Al(CH$_3$)$_2$Cl adsorbate on RuAl(100), Al-terminated | optB88-vdW//rev-vdW-DF2 (remark: the same calculation in rev-vdW-DF2 missed its lab check) | adsorption energy E$_{ads}$ (negative = bound): -1.79 eV | formation energy relative to Al(s), CH$_4$(g), HCl(g) and H$_2$(g): -1.86 eV
one Cu adatom on Cu(100) with substitutional Pt at x = 0.25 in the first atomic layer | transition-state theory on PBEsol with r2SCAN+rVV10's prefactor (remark: not checked against measurements; the added element's arrangement is assumed; the prefactor is assumed, and may be tenfold off) | atomic exchange rate per path, adatom with surface atom, at 25 °C: 3.4e-06 s⁻¹ | atomic exchange rate per path, adatom with surface atom, at 100 °C: 0.014 s⁻¹ | atomic exchange rate per path, adatom with surface atom, at 250 °C: 190 s⁻¹ | atomic exchange rate per path, adatom with surface atom, at 400 °C: 37000 s⁻¹
Mo(N(CH3)2)4 adsorbed on Mo(111) | rev-vdW-DF2 (remark: this method missed its lab check) | adsorption energy E$_{ads}$ (negative = bound): -3.58 eV | formation energy relative to Mo(s), CH$_4$(g), NH$_3$(g) and H$_2$(g): 5.62 eV
amorphous Si$_3$N$_4$ with areal densities of 4.3 × 10¹⁴ NH$_2$/cm² and 4.3 × 10¹⁴ NH/cm², Hf atom (in Cl3Hf; bonded to 3 Cl, and to 3 N of the surface) of the adsorbed product of the step N-H* + HfCl4 → N-HfCl3* + HCl, adsorbate coverage of 0.86 per nm² | PBEsol ΔSCF on r2SCAN+rVV10 geometries (remark: not checked against measurements; one small patch, and a learned potential made the glass; the surface is metastable, as it has a lower form; the product may have lower forms; less sure, as electrons probably drifted into a level that the hole pulls down; less sure for a transition metal in a compound) | Hf 4f7/2 binding energy shift relative to Hf bonded to 4 Cl in gas-phase HfCl$_4$: -3.47 eV
non-crystalline SiO$_2$ carrying 4.1 OH per nm² of surface, Co atom (in a molecule with no bond to the surface; bonded to 5 C and Co; one of 2 alike) of intact adsorbed dicobalt hexacarbonyl tert-butylacetylene, adsorbate coverage of 0.69 per nm² | HSE06 ΔSCF on r2SCAN+rVV10 geometries (remark: its lab check passed, but had no case like this; one small patch, and a learned potential made the glass; the surface is metastable, as it has a lower form; its calibration, in a metal, may not carry over; less sure for a transition metal in a compound) | cobalt 2p3/2 ionisation energy referred to the adsorbate-free surface's vacuum level after calibration against a single measured line: 786.03 eV
gas-phase abstraction pathway from RuOF$_4$ + SiH$_3$ to RuOF$_3$ + SiH$_3$F | r2SCAN-D4//ωB97X-D3(BJ) (remark: the same calculation in ωB97M-V missed its lab check on transition metals' reaction enthalpies) | enthalpy of reaction at 298 K: -283.8 kJ/mol
amorphous HfO$_2$ film with TiN(001) top and bottom electrodes and 5.2 × 10¹⁴ cm⁻² of extra oxygen, Ti atom (bonded to 1 F at 1.92 Å and 5 N at 2.08 to 2.17 Å; bonded to the added F; in the electrode's outer plane) at F on O's site (1.9 Å into the amorphous HfO2 from the electrode's outer plane) in a stack | r2SCAN ΔSCF (remark: atoms' shifts narrowly missed their lab check; one small model of the interface; the stack has a lower, rebuilt form) | Ti 2p core-level shift (CLS) referenced to the same atom in the defect-free cell: 0.05 eV
gaseous GeF2, name: difluorogermylene | ωB97M-V without VV10//ωB97X-D3(BJ) (remark: not checked against measurements) | mean static electronic polarizability volume α′: 4.38 Å^3
the aqueous oxidation of the Si-Si bond of SiH2(OH)-SiF3 (a cluster model of silicon) by H2O2, 3 further explicit waters, etchant at 1 mol/L, multistep oxidation | ωB97M-V/C-PCM//B3LYP-D4 (remark: this method missed its lab check) | G$_{rel}$ of the reactant complex (RC) at 25 °C, with the infinitely separated reactants set to zero: 22.0 kJ/mol | ΔG$_{TS1}$ referenced to the separate reactants (Si–O bond making and H transfer, T = 25 °C): 27.9 kJ/mol | Gibbs energy change on forming the intermediate (bond not yet broken) from the isolated reactants at 25 °C: 30.3 kJ/mol | G$_{rel}$ of TS2 (Si–O formation + Si–Si scission + O–O scission + H transfer, 25 °C, zero at isolated reactants): 56.3 kJ/mol | relative Gibbs energy of the post-reaction complex (25 °C, separated reactants as zero): -554.3 kJ/mol
surface decomposition of SiHCl$_3$* to SiHCl$_2$* + Cl* on the Si termination of Mo$_5$Si$_3$(110) | r2SCAN+rVV10//rev-vdW-DF2 (remark: the same calculation in rev-vdW-DF2 missed its lab check) | barrier height from the adsorbed reactant to the transition state: 0.39 eV | saddle-point energy with respect to the gaseous reactant: -0.01 eV
HfZrO4 in P-1, C on Zr's site, an ordered alloy | r2SCAN (remark: this charge state isn't settled) | Bader charge of the C atom in charge state +4: 2.36 e | Bader charge of the C atom in charge state +3: 2.36 e | Bader charge of the C atom in charge state 0: 2.35 e | Bader charge of the C atom in charge state -1: 1.67 e | Bader charge of the C atom in charge state -2: 1.20 e
NEt3 adsorbed on W(110), with half a layer of O in threefold hollows (2×1), molecularly adsorbed at 0.88 per nm² | r2SCAN+rVV10 | Q$_{Bader}$(adsorbate), net: 0.18 e | adsorbate-induced work function change: -0.92 eV
AlH(CH$_3$)I adsorbed on the Al-terminated θ-CuAl$_2$(001) surface | rev-vdW-DF2 (remark: this method missed its lab check) | adsorption energy E$_{ads}$ (negative = bound): -1.88 eV | formation energy relative to Al(s), CH$_4$(g), HI(g) and H$_2$(g): -1.78 eV
the gas-phase dissociative ionization e⁻ + W(NtBu)2(NMe2)2 → W(NtBu)2(NMe2) + NMe2⁺ + 2 e⁻ | PBE0-D3(BJ)//ωB97X-D3(BJ) (remark: not checked against measurements; a ground state's spin is unsure; the ion is taken intact, though it has a lower isomer) | reaction threshold energy from thermochemistry at 0 K: 12.30 eV
In-Ga-Zn oxide (amorphous, 5:1:3 metal atomic ratio), Zn atom (bonded to 4 O at 1.99 to 2.18 Å), quenched, defect-free, sample ID 3 | r2SCAN (remark: such values missed their lab check; a learned potential made the glass) | ⁶⁷Zn quadrupole coupling constant (C_Q): 36.8 MHz | quadrupolar asymmetry parameter η$_Q$: 0.33
NbSi$_2$ (niobium silicide) in P6$_4$22, #181, (10$\bar{1}$2)-oriented surface, outer planes as cut: Si2/Si/NbSi/Nb at depths of 0.0/0.5/0.9/1.3 Å | RPBE//rev-vdW-DF2 (remark: not checked against measurements) | vacuum work function: 4.71 eV; vs measured: NbSi2 (P6222): work function = 4.18 eV (298 K)
migration of hydrogen in the plane of the coincidence interface between Rh(111) and the N-terminated (111) face of TiN, 16:13 heterointerface supercell, azimuthal angle 13.9°, misfit strain of -0.4% and -0.4% accommodated in TiN | RPBE (remark: the same calculation in r2SCAN missed its lab check; an idealized interface) | excess energy of H on a substitutional site over the most favorable H configuration there: 0.00 eV | interstitial hydrogen energy relative to the most stable hydrogen state there: 0.02 eV
Si–H bond oxidation in Si(OH)$_3$-H by aqueous H$_2$O$_2$, 3 additional explicit water molecules, 1 M etchant, stepwise oxidation | ωB97M-V/C-PCM//B3LYP-D4 (remark: this method missed its lab check) | G$_{rel}$ of the reactant complex (RC) at 25 °C, with the infinitely separated reactants set to zero: 15.7 kJ/mol | ΔG$_{TS1}$ referenced to the separate reactants (Si–O bond making and H transfer, T = 25 °C): 80.3 kJ/mol | Gibbs free energy change for forming the intermediate adduct from the separated reactants at 25 °C: 77.3 kJ/mol | Gibbs free energy of TS2 (H–O formation, Si–H and O–O cleavage, H transfer) relative to the separated reactants at 25 °C: 129.9 kJ/mol | relative Gibbs energy of the post-reaction complex (25 °C, separated reactants as zero): -436.7 kJ/mol
Ta$_2$O$_5$ (tantalum oxide) in C2/m, #12 | r2SCAN+rVV10//rev-vdW-DF2 (remark: not checked against measurements; has imaginary modes) | ΔH$_f$: -3.10 eV atom⁻¹; vs measured: Ta2O5 (phase not stated): formation enthalpy = -489 kcal/mol (298 K)
GaAs (gallium arsenide) in F$\bar{4}$3m, #216, Cu interstitial at the (111) coherent twin boundary, rotation twin, charge state +1, relative to its most stable bulk site on the lower-energy side of the polar boundary | HSE06 on r2SCAN geometries (VASP) (remark: not checked against measurements; uncertain by about 0.005 eV from the potential step across the fault) | site energy at 1.5 Å from the fault center toward the cation face, next to 3 As and 3 Ga: 0.039 eV
reaction cyclo[CH(SiI2)CHCHCHCH]* → cyclo[CH(SiI)CHCHCHCH]* + I* on Si-terminated hexagonal MoSi2(10-11) | harmonic transition-state theory on RPBE//rev-vdW-DF2 (remark: the surface itself rearranges; no saddle, as the path falls straight to the products) | log10 k$_{fwd}$ (s⁻¹) at 200 °C: 6.7 | log10 k$_{fwd}$ (s⁻¹) at 300 °C: 7.5 | log10 k$_{fwd}$ (s⁻¹) at 400 °C: 8.1 | log10 of the backward rate constant in site⁻¹ s⁻¹ at 300 °C and unit coverages: -2.8
oxidative addition Co(CH$_2$CHCH$_2$)(CO)$_2$(g) + H$_2$O(g) → CoH(CH$_2$CHCH$_2$)(OH)(CO)$_2$(g) | PW6B95-D3(BJ)//ωB97X-D3(BJ) (remark: the same calculation in ωB97M-V missed its lab check on activation energies) | activation enthalpy ΔH‡ at 298 K for the singlet pathway from isolated reactants: 158.0 kJ/mol
Ce:HfO$_2$ in the non-polar Pbcn phase, 6.25% Ce on cation sites, Hf$_{30}$Ce$_2$O$_{64}$ SQS supercell, one configuration, matched to the polar phase's (001) plane at +2% biaxial strain, own lowest-energy orientation | PBEsol (remark: not checked against measurements) | relative energy with respect to the ferroelectric Pca2_1 film: 111.4 meV per formula unit
($\bar{1}$11)-oriented monoclinic HfO$_2$ after surface hydroxylation (2.3 × 10¹⁴ terminal and 2.3 × 10¹⁴ bridging OH groups/cm²), C atom (in C3H9Si; bonded to 3 H and Si; one of 3 alike) of the adsorbed product of the step O-H* + SiMe3Cl → O-SiMe3* + HCl, adsorbate coverage of 0.76 per nm² | r2SCAN on r2SCAN+rVV10 geometries (remark: the product may have lower forms) | ground-state QTAIM charge of C: -0.73 e | net Bader charge of the core-ionized carbon atom, core-hole charge included: -1.38 e | Bader electrons gained by the adsorbate upon core-hole creation (overestimates the charge transfer): 0.09 | max–min spread in initial-state C 1s chemical shifts among like atoms: 0.24 eV
single Rh adatom on NH-covered TiN(111) (θ_NH = 1 ML, occupying the next N layer's sites), unreacted with the surface | r2SCAN+rVV10 (remark: this method missed its lab check; rests on an intact structure that is metastable against reacting with the surface; an idealized termination) | adsorption energy relative to the isolated gas-phase atom (positive = exothermic): 2.28 eV
amorphous In-Ga-Zn oxide (In:Ga:Zn = 1:2:1), In atom (neighbours O at 2.13, 2.14, 2.17, 2.22 and 2.24 Å; nearest metal Zn at 3.18 Å; 2.02 Å from the defect) at an O vacancy (charge +2; the missing O was bonded to 2 In and 1 Ga; nearest metals Ga at 2.0 Å, In at 2.0 Å, In at 2.9 Å, In at 3.4 Å and Ga at 3.5 Å) | r2SCAN ΔSCF (remark: not checked against measurements; a learned potential made the glass; includes a lasting rearrangement of the glass; without the cell's charged background, about 0.2 eV higher per unit of positive charge) | In 3d chemical shift in binding energy, referenced to the average of all In sites in the defect-free film: 0.79 eV
isolated neutral Na–Cs atom pair, different orbitals for different spins, lowest state found | scalar-relativistic Hartree-Fock (remark: the basis may hold a barely bound electron too tightly; unlike r2SCAN's) | N↑ − N↓ at 0.35 Å separation: 2
the reaction NH2NH* → NH2N* + H* on Ni(111) | rev-vdW-DF2 (remark: not checked against measurements) | reaction energy E$_{rxn}$, non-interacting separate adsorbates: -0.19 eV
gas-phase dissociation BMeI → BMe + I | ωB97M-V//ωB97X-D3(BJ) (remark: not checked against measurements) | BDE at 0 K: 2.27 eV
surface dissociation step CH$_3$N(CH$_3$)CH$_2$CH$_2$NCH$_3$* + * → CH$_3$N(CH$_3$)CH$_2$CH$_2$NCH$_2$* + H* on Ni/Si-terminated NiSi(111) | harmonic transition-state theory on RPBE//rev-vdW-DF2 | log10 k$_{fwd}$ (s⁻¹) at 200 °C: 3.7 | log10 k$_{fwd}$ (s⁻¹) at 300 °C: 5.2 | log10 k$_{fwd}$ (s⁻¹) at 400 °C: 6.3 | log10 of the backward rate constant in site⁻¹ s⁻¹ at 300 °C and unit coverages: 4.7
Ru(0001) with a quarter monolayer of atomic oxygen adsorbed at hcp hollows in a (2×2) arrangement, Si atom (bonded to 3 H and N) of intact adsorbed SiH3(NMe2), adsorbate coverage of 0.99 per nm² | PBEsol ΔSCF on r2SCAN+rVV10 geometries (remark: not checked against measurements; at best metastable, as a reacted form is lower) | core-level Si 2p3/2 binding-energy shift (relative to Si bonded to 3 H and N in gaseous SiH3(NMe2), after adding the adsorbate-free surface's work function): -0.70 eV
unsupported orthorhombic TiO$_2$(001) film (α-PbO$_2$ type, Pbcn, 5 cation layers), indexed with a = 4.5 Å, b = 5.5 Å, c = 4.9 Å, no adsorbates | r2SCAN on r2SCAN+rVV10 geometries (remark: not checked against measurements; these methods wrongly put other TiO2 phases below rutile) | energy with the rutile-structured bulk (P42/mnm) taken as zero: 398.2 meV per cation | total energy of the uncleaved crystal relative to that of bulk rutile (space group P42/mnm): -19.5 meV per cation